First-principles data

compound, system, method, remark, ¹¹⁵In quadrupolar coupling constant C_Q [MHz]
low-density a-InGaZnO4 (ρ = 5.24 g/cm³), "In atom (bonded to 5 O at 2.05 to 2.23 Å), defect-free, quenched sample 3", r2SCAN with semicore states, "such values missed their lab check, which had only other elements; a learned potential made the glass", -289